Simulation summary

ZrNi4Sb (space group F-43m), +2.4% biaxial strain in the (001) plane, other dimensions held; PET-OMat-S (machine-learned potential); energy relative to the unstrained cell 15.54 meV/atom; mean in-plane stress, positive in tension 7.072 GPa
Co2WSi3 (space group P-4m2), +0.8% biaxial strain in the (001) plane; PBEsol; energy relative to the unstrained cell 1.953 meV/atom; mean in-plane stress, positive in tension 2.985 GPa
ZrCr6Ge6 (space group P6/mmm), -1.5% uniaxial strain along [0001]; PET-OMat-S (machine-learned potential); energy relative to the unstrained cell 3.159 meV/atom; uniaxial stress, positive in tension -4.963 GPa
MgPbSSe (space group R3m), +2.4% uniaxial strain along [0001], other dimensions held; PBEsol; energy relative to the unstrained cell 4.070 meV/atom; uniaxial stress, positive in tension 2.392 GPa
Bi3SbV4O16 (space group P2), +1.6% biaxial strain in the (100) plane; r2SCAN; energy relative to the unstrained cell 2.247 meV/atom; mean in-plane stress, positive in tension 1.894 GPa
W3MoO12 (space group Pmm2), +0.5% biaxial strain in the (010) plane; SevenNet-l3i5 (machine-learned potential); energy relative to the unstrained cell 0.497 meV/atom; mean in-plane stress, positive in tension 1.083 GPa
Sn2Ge3SSe4 (space group R3m), -1.2% biaxial strain in the (10-10) plane; r2SCAN; energy relative to the unstrained cell 1.285 meV/atom; mean in-plane stress, positive in tension -0.587 GPa
MgHg7S4Se4 (space group P3m1), +2.4% biaxial strain in the (11-20) plane; PET-OMat-S (machine-learned potential); energy relative to the unstrained cell 6.755 meV/atom; mean in-plane stress, positive in tension 1.581 GPa
Xe (space group P6_3/mmc), -2.4% biaxial strain in the (0001) plane; rVV10; energy relative to the unstrained cell 3.459 meV/atom; mean in-plane stress, positive in tension -0.421 GPa
L10-ordered MnGa, +3% uniaxial strain along [110]; PET-OMat-S (machine-learned potential) (remark: not the ground state; doubtful: it relaxed to a cell whose proportions differ from the given one's by over 8%); energy relative to the unstrained cell 4.031 meV/atom; uniaxial stress, positive in tension 3.105 GPa
AgGa2PSe2 (space group I-4m2), +1% biaxial strain in the (001) plane; PBEsol; energy relative to the unstrained cell 1.033 meV/atom; mean in-plane stress, positive in tension 0.776 GPa
Mg2Ga2S5 (space group P-3m1), +2% biaxial strain in the (0001) plane, other dimensions held; r²SCAN+D3(BJ); energy relative to the unstrained cell 7.663 meV/atom; mean in-plane stress, positive in tension 3.107 GPa
AlGa4NP4 (space group P1), -2.4% biaxial strain in the (001) plane; GFN1-xTB (tight binding); energy relative to the unstrained cell 9.793 meV/atom; mean in-plane stress, positive in tension -3.329 GPa
La2IrO5 (space group I4/m), +1.6% biaxial strain in the (100) plane, other dimensions held; MACE-MPA-0 (machine-learned potential); energy relative to the unstrained cell 6.183 meV/atom; mean in-plane stress, positive in tension 3.968 GPa
ScZnGaO4 (space group R3m), -1.2% biaxial strain in the (0001) plane; PET-OMAD-S+D3(BJ) (machine-learned potential); energy relative to the unstrained cell 3.182 meV/atom; mean in-plane stress, positive in tension -3.900 GPa
2H-CuGaO2, +2% uniaxial strain along [0001], other dimensions held; PBEsol; energy relative to the unstrained cell 6.257 meV/atom; uniaxial stress, positive in tension 9.379 GPa
Mg3HfTi2Ag6 (space group Cmmm), -1% uniaxial strain along [100]; MACE-MPA-0 (machine-learned potential) (remark: doubtful: it relaxed to a cell whose proportions differ from the given one's by over 8%); energy relative to the unstrained cell 0.371 meV/atom; uniaxial stress, positive in tension -0.648 GPa
chalcopyrite AgInSe2 (space group I-42d), +1% biaxial strain in the (110) plane; LDA; energy relative to the unstrained cell 1.269 meV/atom; mean in-plane stress, positive in tension 0.749 GPa
thortveitite-type In2Ge2O7, -1.2% biaxial strain in the (100) plane; PBEsol; energy relative to the unstrained cell 2.018 meV/atom; mean in-plane stress, positive in tension -1.915 GPa
In2Ti2O7 (space group C2/m), +2% biaxial strain in the (001) plane, other dimensions held; PBEsol (remark: doubtful: two programs disagree under PBEsol); energy relative to the unstrained cell 9.848 meV/atom
C3H12AlN (space group R3m), +3.6% biaxial strain in the (11-20) plane; PET-OMat-S+D3(BJ) (machine-learned potential); energy relative to the unstrained cell 0.894 meV/atom; mean in-plane stress, positive in tension 0.321 GPa
CdZn5Se4Te2 (space group P31m), +1.6% biaxial strain in the (0001) plane; PET-MAD-S 1.6+D3(BJ) (machine-learned potential); energy relative to the unstrained cell 4.299 meV/atom; mean in-plane stress, positive in tension 1.678 GPa
Pb3SnSe2Te2 (space group P4/mmm), +1.5% uniaxial strain along [110], other dimensions held; PET-OMat-S (machine-learned potential); energy relative to the unstrained cell 2.117 meV/atom; uniaxial stress, positive in tension 1.371 GPa
CdCN2 (space group R-3m), -1.6% biaxial strain in the (0001) plane; vdW-DF3-opt1; energy relative to the unstrained cell 2.955 meV/atom; mean in-plane stress, positive in tension -2.189 GPa